## DyMnNi$_{4}$ (F$\bar{4}$3m), double counting: fixed, bands: r2scan, kelvin: 600
r2SCAN+DMFT at 600 K with a fixed double counting results
remark: with mostly assumed scattering
paramagnetic-state power factor at 600 K from dynamical mean-field theory: 5.6 μW/(cm K²)
paramagnetic DMFT electronic thermal conductivity at 600 K: 15.8 W/m-K

## Mg$_{2}$MnCu$_{3}$Sb$_{3}$ (Imm2), double counting: following, bands: r2scan, kelvin: 600
r2SCAN+DMFT at 600 K results
remark: with mostly assumed scattering
paramagnetic-state power factor at 600 K from dynamical mean-field theory: 0.1 μW/(cm K²)
paramagnetic DMFT electronic thermal conductivity at 600 K: 1.5 W/m-K

## Mg$_{2}$MnIrO$_{6}$ (R3), double counting: following, bands: r2scan, kelvin: 600
r2SCAN+DMFT at 600 K results
remark: with mostly assumed scattering
paramagnetic-state power factor at 600 K from dynamical mean-field theory: 14.9 μW/(cm K²)